Calculated properties

r2SCAN meta-GGA run on Cd₂SnGeAs₄ (C2) finished: ΔE_mix vs. I4̄2d CdSnAs₂ and I4̄2d CdGeAs₂ = 3.384 meV/atom